SrVO3F [P4/nmm] was studied in r2SCAN, where its cell volume per atom equals 12.9 Å³ per atom.
triclinic Ca$_{3}$IrO$_{5}$ [P$\bar{1}$] was studied in r2SCAN, where its cell volume per atom equals 13.1 Å³ per atom.
triclinic HfSnWSe$_{6}$ [P1] was studied in r2SCAN+rVV10, where its cell volume per atom equals 25.2 Å³ per atom.
trigonal Sb$_{2}$Po$_{2}$Se [P$\bar{3}$m1] was studied in r2SCAN+D4, where its cell volume per atom equals 32.7 Å³ per atom.
Within r2SCAN+rVV10, tetragonal SnOS [I4/m] is found to have a cell volume per atom of 17.4 Å³ per atom.
Within r2SCAN+rVV10, ZnSbCl7 [P-1] is found to have a cell volume per atom of 26.3 Å³ per atom.
Within r2SCAN, triclinic BaZnSbTe$_{4}$ [P$\bar{1}$] is found to have a cell volume per atom of 36.4 Å³ per atom.
Within r2SCAN+U, monoclinic NaNiPO$_{4}$ (sodium nickel phosphate) [Cc] is found to have a cell volume per atom of 10.9 Å³ per atom.
monoclinic ZrWS$_{5}$ [Pc] was studied in r2SCAN+rVV10, where its cell volume per atom equals 20.2 Å³ per atom.
Within r2SCAN+U+rVV10, Ni2PdSnO5 [Pmm2] is found to have a cell volume per atom of 11.6 Å³ per atom.
Within r2SCAN+rVV10, trigonal Ti$_{3}$Cu$_{3}$Sb$_{4}$ [P$\bar{3}$m1] is found to have a cell volume per atom of 19.5 Å³ per atom.
Within r2SCAN, orthorhombic Ca$_{2}$CoFe$_{2}$N$_{3}$ [Fddd] is found to have a cell volume per atom of 14.0 Å³ per atom.
Within r2SCAN+rVV10, monoclinic Nb$_{2}$Te$_{5}$ [P2$_{1}$/m] is found to have a cell volume per atom of 27.8 Å³ per atom.
monoclinic NaZnAlN$_{2}$ [P2$_{1}$/c] was studied in r2SCAN, where its cell volume per atom equals 11.8 Å³ per atom.
tetragonal LuMnCoSi$_{2}$ [P4/nmm] was studied in PBEsol, where its cell volume per atom equals 14.2 Å³ per atom.
Within r2SCAN, monoclinic Ca$_{3}$WInAs$_{5}$ [Cm] is found to have a cell volume per atom of 25.2 Å³ per atom.